Calculated properties

Formula & Symmetry & Case & Method & Remark & Result & measured \\
\hline
rhombohedral MnCu & R-3m, #166 & (10-10)-oriented surface, film thickness 5.6 Å & PBEsol & doubtful & surface formation energy 2.6 J m-2 & - \\
cubic Ag$_{2}$CoSn & F-43m, #216 & (110)-oriented surface, film thickness 6.7 Å & PBEsol & - & E$_{vac}$ − E$_{F}$ 4.6 eV & - \\
RuNiSi2 & P21 & - & PET-OMat-S (machine-learned potential) & - & bulk modulus B 211 GPa & - \\
orthorhombic Sr$_{2}$Ca$_{2}$Sb$_{2}$O & Imm2, #44 & neutral Sr vacancy (10-fold site), 35 atoms per supercell & PBEsol & - & average outward displacement of the defect's nearest neighbors 0.017 Å; max. displacement of host atoms 0.143 Å & - \\
Al2GaAs3 & Imm2 & (010) surface, 12.2 Å film & HSE06@PBE & - & ionization potential 5.5 eV & - \\
ZnBi & Pbca & (001) surface, 12.4 Å film & PBE & - & electronic DOS in a window of about ±0.2 eV centered on the Fermi energy 0.188 states/eV per atom & - \\
pentlandite FeCo$_{8}$S$_{8}$ & - & - & PBEsol & - & unit-cell parameter a 9.614 Å; theoretical density 5.858 g cm⁻³; mean distance to the closest neighbouring atom 2.116 Å; mean bond length at the S site for 4-fold coordination 2.148 Å & - \\
RuZnB4 & Pmm2 & - & PET-OMat-S (machine-learned potential) & - & V/N 9 Å^3/atom & - \\
trigonal GeSi$_{4}$C$_{5}$ & P3m1, #156 & Si-site Al (site 2 of 4), 1/16 substitution & r2SCAN+rVV10+SOC & - & substitutional energy 1.6 eV & - \\
rhombohedral Y$_{2}$ScAlN$_{4}$ & R3m, #160 & - & PET-OMAD-S (machine-learned potential) & - & bulk modulus B 185 GPa & - \\
Ni & Fm-3m & (111) surface, 14.0 Å film & WC & - & electronic DOS in a window of about ±0.2 eV centered on the Fermi energy 1.683 states/eV per atom; degree of spin polarisation around E$_{F}$ -79.25 %; maximum site-projected spin moment 0.683 Bohr magnetons & - \\
Mg2Cd2Se3Te & P3m1 & (11-20) surface, 6.6 Å film & PBE & - & surface formation energy 0.3 J m-2 & - \\
orthorhombic CuCrSnS$_{4}$ & Imma, #74 & Sn-site Hf, 1/4 substitution & PBEsol & - & unit-cell parameter a 7.014 Å; lattice parameter b 7.231 Å; unit-cell parameter c 10.05 Å; average bond length at the dopant site (6 nearest neighbors) 2.517 Å; volume change per atom -0.662 % & - \\
monoclinic InGaN$_{2}$ & Cm, #8 & - & PET-OMat-S (machine-learned potential) & - & V/N 14 Å^3/atom & - \\
orthorhombic Sr$_{2}$SnS$_{4}$ & Ama2, #40 & neutral S vacancy (3-fold site), 28 atoms per supercell, pure elements as reference & r2SCAN & - & defect formation energy 1.7 eV & - \\
2H-MoTe2 & P63/mmc & sheet, 1 layer & r2SCAN & - & ionization potential 5.0 eV & MoTe2 (P63/mmc): ionisation energy 4.9 eV ((0001) face, photoemission) \\